Calculations on Hf$_3$Fe$_2$In [P4/mmm, #123] with PBEsol yield a B$_0$ of 138 GPa. With PET-OMat-S (machine-learned potential), we obtain for La$_2$Ni$_3$Ge [P$\bar{6}$m2, #187] a B$_0$ of 88 GPa. With PET-OMat-S (machine-learned potential), we obtain for MgZrSb [I4/mmm, #139] a B$_0$ of 70 GPa. Calculations on Ti$_6$CuGa$_2$ [P$\bar{6}$2m, #189] with PET-MAD-S 1.6 (machine-learned potential) yield a B$_0$ of 113 GPa. Calculations on Ga$_2$AlAs$_3$ [C2, #5] with PET-OMAD-S+D3(BJ) (machine-learned potential) yield a B$_0$ of 70 GPa. With PET-OMAD-S (machine-learned potential), we obtain for ordered CuIn$_{0.5}$Al$_{0.5}$Te$_2$ [I$\bar{4}$2m, #121] a B$_0$ of 52 GPa. Calculations on Ti$_3$NbCo$_4$Cu$_2$ [Amm2, #38] with r2SCAN yield a B$_0$ of 180 GPa. With PET-MAD-S 1.6 (machine-learned potential), we obtain for BaCF [C2/m, #12] a B$_0$ of 48 GPa. With PET-OMat-S+D3(BJ) (machine-learned potential), we obtain for SiSbSe$_3$ [R$\bar{3}$, #148] a B$_0$ of 31 GPa. Calculations on TiNbTa$_4$Ni$_2$Al$_{16}$ [Fmm2, #42] with SevenNet-0 (machine-learned potential) yield a B$_0$ of 131 GPa. With PBEsol, we obtain for MgCuP [P$\bar{6}$2m, #189] a B$_0$ of 104 GPa. Calculations on Mg$_3$AuZn$_2$ [P4/mmm, #123] with PET-OMat-S (machine-learned potential) yield a B$_0$ of 59 GPa. With MACE-MPA-0 (machine-learned potential), we obtain for CoTeS$_2$ [R$\bar{3}$m, #166] a B$_0$ of 66 GPa. With PBEsol, we obtain for HfTa$_2$AlC$_2$ [P6$_3$/mmc, #194] a B$_0$ of 215 GPa. Calculations on TiRuTaVO8 [Imm2] with MACE-MPA-0 (machine-learned potential) yield a B$_0$ of 183 GPa. With r2SCAN, we obtain for Pd5Ag3 [Cmmm] a B$_0$ of 150 GPa. Calculations on VCr3 [Cmcm] with PBEsol yield a B$_0$ of 261 GPa. Calculations on NaIBr$_3$ [P$\bar{1}$, #2] with PET-OMat-S (machine-learned potential) yield a B$_0$ of 8 GPa. Calculations on Ti6AlCdP [P-62c] with PET-OMat-S (machine-learned potential) yield a B$_0$ of 113 GPa. With PBEsol, we obtain for Ta$_4$C$_2$SbAs [P$\bar{6}$m2, #187] a B$_0$ of 216 GPa. With PBEsol, we obtain for HfCoSi [P4/nmm, #129] a B$_0$ of 187 GPa. Calculations on V$_2$PdAu$_5$ [I4/mmm, #139] with SevenNet-0 (machine-learned potential) yield a B$_0$ of 123 GPa. With HSE06, we obtain for La$_3$AlS$_6$ [R3, #146] a B$_0$ of 63 GPa. Calculations on NbReS2Te2 [Imm2] with PBEsol yield a B$_0$ of 62 GPa. With HSE06, we obtain for HfTaNb$_4$N$_6$ [P$\bar{6}$m2, #187] a B$_0$ of 342 GPa. Calculations on Na$_3$Bi$_3$ZrS$_8$ [R$\bar{3}$m, #166] with MACE-MPA-0 (machine-learned potential) yield a B$_0$ of 36 GPa. Calculations on BaCa$_2$Au$_2$ [I4/mmm, #139] with PBEsol yield a B$_0$ of 38 GPa. With HSE06, we obtain for HfZr5Au2N2 [I4/mmm] a B$_0$ of 175 GPa. Calculations on Fe$_4$NiPt$_3$ [I4/mmm, #139] with EAM (force field) yield a B$_0$ of 188 GPa. With r2SCAN, we obtain for NiRhAl$_4$ [P4/mmm, #123] a B$_0$ of 128 GPa. Calculations on Mg$_3$ZrTa$_2$Zn$_3$Sn$_3$ [P$\bar{1}$, #2] with PBEsol yield a B$_0$ of 97 GPa. Calculations on ordered Mg$_{0.75}$Zn$_{0.25}$Ga [Immm, #71] with MACE-MPA-0 (machine-learned potential) yield a B$_0$ of 45 GPa.